1. pyrite-type MgTe2 (Pa-3), +3% biaxial strain in the (111) plane: WC (remark: doubtful) electron effective mass 0.48 mₑ
2. magnesium metasilicate (Cm), pressure: 10 GPa: GGA-PBEsol electron effective mass 0.39 mₑ
3. In2Ga3AlP6 (Cm): GGA-PBE electron effective mass 0.12 mₑ
4. InAlO3 (R3c), (0001)-plane biaxial strain: +1.5%: GGA-PBE electron effective mass 0.26 mₑ
5. ZrSiO4 (Cmmm), at 6 GPa: r²SCAN electron effective mass 0.63 mₑ
6. ordered Al0.5Sc0.25In0.25N (P2/m), [001] axis strained uniaxially by +2.4%: SCAN (remark: doubtful) electron effective mass 0.42 mₑ
7. Ge2BiSb3Se8 (Cm): vdW-DF2 electron effective mass 1.50 mₑ
8. titanium orthosilicate (F-43m): LDA+U electron effective mass 4.87 mₑ
9. NaHNb2O6 (R3): GGA-PBEsol electron effective mass 1.14 mₑ
10. Pb2ZrSnO6 (I4mm), lattice parameters set to Pb2ZrTiO6 values: vdW-DF-cx electron effective mass 0.30 mₑ
11. AlB3N4 (Pmm2), at 1 GPa: DFT-LDA (remark: doubtful) electron effective mass 0.70 mₑ
12. Pb5SSe2Te2 (R3m): revTPSS (remark: doubtful) electron effective mass 0.13 mₑ
13. ordered Ba0.5Ca0.5TiO3 (P4mm), lattice parameters set to BaSrTi2O6 values: WC electron effective mass 0.66 mₑ
14. InGa2Al2Sb5 (Cm): revTPSS electron effective mass 0.04 mₑ
15. GeSi11 (Cm), (001)-plane biaxial strain: +1.2%: optB88-vdW electron effective mass 0.28 mₑ
16. SnCdHgSe3 (P3m1): r²SCAN electron effective mass 0.16 mₑ
17. thortveitite-type magnesium pyroarsenate: WC electron effective mass 0.39 mₑ
18. Sr3SeTe2 (P-6m2): TASK electron effective mass 0.51 mₑ
19. YSc2Ga2N5 (Imm2), [001] axis strained uniaxially by -1.6%: DFT-LDA electron effective mass 0.29 mₑ
20. magnesium metagermanate (C2/m), (001)-plane biaxial strain: -1.5%: GGA-PBE electron effective mass 0.32 mₑ
21. SnZnO2 (P4/nmm): DFT-LDA electron effective mass 0.31 mₑ
22. scandium tantalate (P-4m2): r²SCAN (remark: doubtful) electron effective mass 0.72 mₑ
23. TiS2, sheet, on the lattice of SnS2: GGA-PBEsol electron effective mass 0.24 mₑ
24. ordered Cd0.5Zn0.5Se (P3m1): r²SCAN electron effective mass 0.11 mₑ